bixbyite In2O3 (#206), zirconium–magnesium complex (Zr_In–Mg_In), charge +1, spin 1/2, on the In site with 6 O at a mean 2.18 Å and the In site with 6 O at a mean 2.19 Å, about C1 symmetry, nucleus: In with 6 O at 2.12 to 2.29 Å, 2.29 Å from the atom with the most spin / r2SCAN on HSE06 geometries (remark: the isotropic part lacks core polarization) / ¹¹⁵In isotropic hyperfine constant -50.5 MHz / anisotropic ¹¹⁵In hyperfine interaction constant b (A∥ = a + 2b) -2.23 MHz
zinc-blende InP, vacancy–selenium complex (V_In–Se_P), charge -1, spin 1/2, about Cs symmetry, nucleus: In with 4 P at 2.53 to 2.60 Å, 6.39 Å from the atom with the most spin, mean of 2 alike / DD-PBE0 on HSE06 geometries (remark: the isotropic part lacks core polarization) / ¹¹⁵In isotropic hyperfine constant 28.9 MHz / anisotropic ¹¹⁵In hyperfine interaction constant b (A∥ = a + 2b) 4.18 MHz
GaInO4Zn (#10), vacancy–tungsten complex (V_Zn–W_In), Ga and Zn ordered in rows, charge 0, spin 1/2, on the In site with 6 O at a mean 2.19 Å, about C1 symmetry, nucleus: In with 6 O at 2.15 to 2.22 Å, 3.32 Å from the atom with the most spin / r2SCAN on HSE06 geometries (remark: sensitive to the k-mesh; rough, as it's sensitive to the k-mesh; the isotropic part lacks core polarization) / ¹¹⁵In isotropic hyperfine constant 248 MHz / anisotropic ¹¹⁵In hyperfine interaction constant b (A∥ = a + 2b) 2.56 MHz